| Crystal | Symmetry | Case | Functional | Result | lab value |
|---|---|---|---|---|---|
| SrRu2Si2 | I4/mmm | - | PET-OMAD-S (machine-learned potential) | elastic constant C44 64.58 GPa; Poisson's ratio (Hill average) 0.220; longitudinal speed of sound in a polycrystal 5.260 km/s; transverse speed of sound in a polycrystal 3.152 km/s; elastic Debye temperature 398.9 K | - |
| CuBiS2 | R-3m | - | DFT-HSE06 | calculated smallest direct gap 2.385 eV | CuBiS2 (Pnma): band gap 1.65 eV |
| trigonal Hf3PtS3Se5 | P3m1 | under biaxial strain of +2% in the (0001) plane | r2SCAN+rVV10 | volume 23.8 Å³ per atom | - |
| tetragonal PdAuAgSn | I-4m2 | - | DFT-PBEsol | density of states within about 0.2 eV of the Fermi level 0.374 states/eV per atom; mean Fermi velocity 9.202 10⁵ m/s; elastic constant C11 172.5 GPa; elastic constant C12 94.28 GPa; elastic constant C13 135.9 GPa; elastic constant C33 138.5 GPa | - |